When MoReS4 (Cm) is calculated with r2SCAN+D3(BJ), the computed VBM–CBM gap is 0.00 eV. When Mn2NiZn (P4/mmm) (+2% uniaxial deformation along [100]) is calculated with PBEsol, the computed VBM–CBM gap is 0.00 eV.